Calculated properties

Q: What does r2SCAN+rVV10 give for a (111)-oriented BaTiO3/BaSnO3 perovskite superlattice (alternating 2 and 2 cation planes, zero stress) (remark: not checked against measurements)?
A: The ΔE vs. 0.5 BaTiO3 (perovskite) + 0.5 BaSnO3 (perovskite) is 9.3 meV per formula unit.